[PET-MAD, on structures that it relaxed and DFT didn't] HfNTa2 (001) surface (P4/nmm, tetragonal) (remark: on (001), O next to Hf, H to Hf and N): dissociation barrier of adsorbed H2O (MLIP, on MLIP-relaxed structures) = 0.27 eV, transition-state energy for H2O dissociation (MLIP energies and geometries) = -0.45 eV
[r2SCAN meta-GGA] Fe3Ni13 (P-6m2): formation energy from the elements = -0.08 eV/atom